Computed values

H6 Pd1 Pt1 in R-3, rhombohedral by r²SCAN+SOC => mean density of states in a window of roughly ±0.2 eV centred on EF 0.128 states/eV per atom
Nb4SiC2P in P-6m2 by HISS+SOC => mean density of states in a window of roughly ±0.2 eV centred on EF 0.242 states/eV per atom
Pt4 V1 in I4/m, tetragonal by LAK => mean density of states in a window of roughly ±0.2 eV centred on EF 1.132 states/eV per atom
Cu1 Pd1 Sn8 in C222, orthorhombic by r²SCAN => mean density of states in a window of roughly ±0.2 eV centred on EF 0.374 states/eV per atom
Ir5 Pt1 in Cmmm, orthorhombic, (001) in-plane biaxial strain of -1% by PBEsol => mean density of states in a window of roughly ±0.2 eV centred on EF 0.977 states/eV per atom, strain energy Es 5.843 meV/atom, direction-averaged in-plane stress σip (positive for tension) -6.702 GPa
Cu1 Sn1 Zr1 in P63mc, hexagonal by WC => mean density of states in a window of roughly ±0.2 eV centred on EF 0.399 states/eV per atom
Ga1 Mg1 Pd2 in Fm-3m, cubic by PBEsol => mean density of states in a window of roughly ±0.2 eV centred on EF 0.394 states/eV per atom, mean Fermi speed 8.621 10⁵ m/s, shear modulus (VRH average) 31.24 GPa, VRH Young's modulus 87.22 GPa, single-crystal elastic constant C11 149.3 GPa, single-crystal elastic constant C12 135.0 GPa
Al2 C1 N1 Sc6 in Fm-3m, cubic by r²SCAN+rVV10 => mean density of states in a window of roughly ±0.2 eV centred on EF 0.313 states/eV per atom